DFT results

formula, symmetry, system, theory, remark, result
Mg4IrCu, "I422, tetragonal", -, WC, -, D(E) averaged from about 0.2 eV below to about 0.2 eV above E_F 0.217 states/eV per atom
BaLaCu4, "P6/mmm, hexagonal", -, r²SCAN, doubtful, D(E) averaged from about 0.2 eV below to about 0.2 eV above E_F 0.566 states/eV per atom
Ga2Al2N3Sb, "Cm, monoclinic", -, HSE06, -, D(E) averaged from about 0.2 eV below to about 0.2 eV above E_F 0.150 states/eV per atom
BaYAu2, P4/mmm, on the lattice of BaCaAu2, HSE12s+SOC, doubtful, D(E) averaged from about 0.2 eV below to about 0.2 eV above E_F 0.752 states/eV per atom; mean magnitude of the group velocity on the Fermi surface 4.539 10⁵ m/s
Mo3Co2Ni, "P-6m2, hexagonal", -, OFR2, -, D(E) averaged from about 0.2 eV below to about 0.2 eV above E_F 1.003 states/eV per atom; spin polarisation near the Fermi level -12.03 %; maximum local spin moment 0.611 Bohr magnetons
Ta2Nb2GeSi, "P4mm, tetragonal", constrained to the Ta2Zr2GeSi lattice, mBEEF, -, D(E) averaged from about 0.2 eV below to about 0.2 eV above E_F 0.516 states/eV per atom
CaYIrRh3, "R3m, rhombohedral", shear strain of +2.4% between the [0001] and [1-100] directions, PBEsol, -, D(E) averaged from about 0.2 eV below to about 0.2 eV above E_F 0.833 states/eV per atom; strain energy per atom 1.848 meV atom⁻¹; shear component of the stress tensor 1.407 GPa
TaNbGe2Si2, "C2/m, monoclinic", -, LDA (VWN), -, D(E) averaged from about 0.2 eV below to about 0.2 eV above E_F 0.295 states/eV per atom